DFT results

BaInAlTe4 (space group P4/nbm, #125) by r2SCAN+rVV10 => rms displacement at 298 K (Te, c) 0.120 Å, rms displacement at 298 K (Te, perpendicular to c) 0.127 Å
Ba3PtS2 (space group Immm, #71) by r2SCAN+rVV10 => rms displacement at 298 K (S, a) 0.108 Å, rms displacement at 298 K (S, b) 0.106 Å, rms displacement at 298 K (S, c) 0.108 Å